Compound, Symmetry, System, Functional, Remark, Enthalpy of formation [eV per atom]
Sc2ZrZn, "P4/mmm, no. 123", -, SevenNet-l3i5 (machine-learned potential), -, -0.16
CoNiB, Fdd2, -, DFT-r2SCAN, doubtful: it includes the strain energy of another functional's geometry, -0.13
LaTe2S, "Cmcm, no. 63", "two-dimensional structure, number of layers: 1", optB88-vdW, -, -1.34
AgAuAl2O4, "C2/m, no. 12", -, DFT-r2SCAN, -, -2.20